Computed values

Task: estimate the r2SCAN+U result for CdMoF6 (space group R-3).
Answer: density 4.53 g/cm³ and energy above competing phases -19 meV/atom

In experiments on F6 Sn1 Zr1 (phase not stated), the density is 4.21 g/cm³ (298 K).
Task: estimate the PBE result for cubic F6 Sn1 Zr1 (space group Fm-3m, #225).
Answer: density 3.04 g/cm³, energy above competing phases -30 meV/atom and cohesive energy 5.23 eV/atom

When IrS2 (Pnma) is measured, the density is 8.43 g/cm³ (298 K) and the cohesive energy is 4.77 eV per atom.
Task: estimate the r²SCAN result for orthorhombic iridium disulfide (space group Pnma, #62).
Answer: density 8.43 g/cm³, energy above competing phases -52 meV/atom and cohesive energy 4.86 eV/atom

Task: estimate the r²SCAN result for monoclinic Na2 O6 Os1 Ta1 (space group P21/c, #14).
Answer: density 7.49 g/cm³, cohesive energy 5.69 eV/atom and states at Fermi level 0.053 per eV per atom

As measured, CuS2 (pyrite type, Pa-3) has a density of 4.24 g/cm³.
Q: What does r²SCAN give for trigonal copper disulfide (space group P-3, #147)?
A: The density is 3.27 g/cm³, the energy above competing phases is 112 meV/atom, the cohesive energy is 3.35 eV/atom and the states at Fermi level is 0.66 per eV per atom.

Task: estimate the PBE result for hexagonal Co3 Hf1 Ni2 (space group P6/mmm, #191).
Answer: density 10.22 g/cm³, energy above competing phases 99 meV/atom, cohesive energy 5.36 eV/atom and states at Fermi level 1.08 per eV per atom

Q: What does r²SCAN give for cubic Au6 In1 Sm1 (space group Fm-3m, #225)?
A: The density is 15.30 g/cm³, the energy above competing phases is 184 meV/atom and the states at Fermi level is 0.39 per eV per atom.

Q: What does PBE give for triclinic Gd3 S5 (space group P1, #1)?
A: The density is 5.86 g/cm³ and the cohesive energy is 5.23 eV/atom.

Task: estimate the r²SCAN result for orthorhombic Bi1 Br1 La4 O4 (space group Cmmm, #65).
Answer: density 6.70 g/cm³, energy above competing phases -51 meV/atom and cohesive energy 6.23 eV/atom

Task: estimate the r2SCAN+U result for MnVBr4 (space group P21/c).
Answer: density 4.47 g/cm³ and energy above competing phases 61 meV/atom

Task: estimate the r²SCAN result for TiTaNb (space group I4mm).
Answer: density 10.06 g/cm³, cohesive energy 6.28 eV/atom and states at Fermi level 1.90 per eV per atom

Q: What does r²SCAN give for CuF3 (space group R-3c)?
A: The density is 4.53 g/cm³, the energy above competing phases is -153 meV/atom and the cohesive energy is 3.30 eV/atom.

Task: estimate the r²SCAN result for cubic Ba2 O6 Pa1 Y1 (space group Fm-3m, #225).
Answer: density 6.73 g/cm³, energy above competing phases 33 meV/atom and cohesive energy 6.77 eV/atom

Q: What does r²SCAN give for cubic Be2 Ni1 (space group Fd-3m, #227)?
A: The density is 5.12 g/cm³, the energy above competing phases is 53 meV/atom, the cohesive energy is 4.38 eV/atom and the states at Fermi level is 0.61 per eV per atom.

Q: What does r2SCAN+rVV10 give for trigonal hafnium oxysulfide (space group P3m1, #156)?
A: The density is 7.44 g/cm³, the energy above competing phases is 225 meV/atom and the cohesive energy is 6.83 eV/atom.

Task: estimate the r²SCAN result for monoclinic Cd1 Lu2 O6 Ti1 (space group Cm, #8).
Answer: density 7.65 g/cm³, energy above competing phases 64 meV/atom and cohesive energy 6.26 eV/atom

Q: What does r²SCAN give for monoclinic Lu1 Pa1 Pt2 (space group P21/m, #11)?
A: The density is 15.37 g/cm³, the energy above competing phases is 25 meV/atom, the cohesive energy is 6.73 eV/atom and the states at Fermi level is 0.90 per eV per atom.

Q: What does r²SCAN give for RbGdO2 (space group R-3m)?
A: The density is 6.44 g/cm³, the energy above competing phases is -113 meV/atom and the cohesive energy is 5.48 eV/atom.

Task: estimate the r²SCAN result for RbFeW2O8 (space group P-3m1).
Answer: density 5.01 g/cm³ and cohesive energy 5.86 eV/atom

Q: What does r²SCAN give for triclinic Ca2 Cr1 N3 (space group P-1, #2)?
A: The density is 3.55 g/cm³ and the cohesive energy is 4.82 eV/atom.

When Cs2NaGdCl6 (Fm-3m) is measured, the density is 3.52 g/cm³.
Task: estimate the r2SCAN+rVV10 result for Cs2NaGdCl6 (space group Fm-3m).
Answer: density 3.58 g/cm³, energy above competing phases -28 meV/atom and cohesive energy 4.00 eV/atom

Q: What does PBE give for rhombohedral Cu1 F6 Ni1 (space group R-3, #148)?
A: The density is 4.16 g/cm³, the energy above competing phases is -26 meV/atom, the cohesive energy is 3.39 eV/atom and the states at Fermi level is 0.43 per eV per atom.

Task: estimate the optB86b-vdW result for orthorhombic K2 Pd1 S2 (space group Immm, #71).
Answer: density 3.48 g/cm³ and energy above competing phases -79 meV/atom

Q: What does r²SCAN give for Sc6BeSbP (space group P-6)?
A: The density is 3.87 g/cm³, the energy above competing phases is 48 meV/atom, the cohesive energy is 4.44 eV/atom and the states at Fermi level is 0.47 per eV per atom.

As measured, NiB (CrB type, Cmcm) has a density of 7.13 g/cm³.
Q: What does r²SCAN give for CrB-type nickel monoboride (spin-restricted)?
A: The density is 7.31 g/cm³, the cohesive energy is 5.67 eV/atom and the states at Fermi level is 0.259 per eV per atom.

Task: estimate the r²SCAN result for Li4Sr3Ge2N6 (space group C2/m).
Answer: density 4.46 g/cm³ and cohesive energy 3.94 eV/atom

In the lab, MnNbO4 (rutile, P42/mnm) shows a density of 5.02 g/cm³ (293 K, pycnometry).
Task: estimate the r²SCAN result for MnNbO4 (space group P-1).
Answer: density 5.33 g/cm³ and cohesive energy 6.07 eV/atom

Q: What does r²SCAN give for scheelite-type LiBiF4?
A: The density is 6.23 g/cm³, the energy above competing phases is -1 meV/atom and the cohesive energy is 4.03 eV/atom.

Q: What does PBE give for tetragonal F1 O5 W2 (space group P4/mmm, #123)?
A: The density is 6.76 g/cm³, the energy above competing phases is -4 meV/atom, the cohesive energy is 6.46 eV/atom and the states at Fermi level is 0.24 per eV per atom.

Q: What does r²SCAN give for hexagonal As1 Ni3 W2 (space group P63/mmc, #194)?
A: The density is 13.83 g/cm³, the cohesive energy is 5.53 eV/atom and the states at Fermi level is 0.50 per eV per atom.

Task: estimate the r²SCAN result for tetragonal Pt2 Sb1 (space group I4/mcm, #140).
Answer: density 14.98 g/cm³, cohesive energy 4.84 eV/atom and states at Fermi level 0.48 per eV per atom

Task: estimate the r²SCAN result for tetragonal Al1 Mn2 (space group I4/mmm, #139).
Answer: density 5.61 g/cm³, cohesive energy 3.54 eV/atom and states at Fermi level 0.77 per eV per atom